First-principles data

* SrIrSn (C2/m, monoclinic): r²SCAN energy of formation -0.56 eV per atom
* KRaCl3 (R-3): r²SCAN+rVV10 nearest neighbours (K–Cl) 3.10 Å, nearest neighbours (Ra–Cl) 3.12 Å